compound  system  method  E_elec(S = 2) − E_elec(S = 1) [eV]
gaseous Co(tBu-dad)2⁺  triplet, cation of: bis(1,4-di-tert-butyl-1,4-diazabutadiene)cobalt  r²SCAN-D4//ωB97X-D3(BJ)  0.48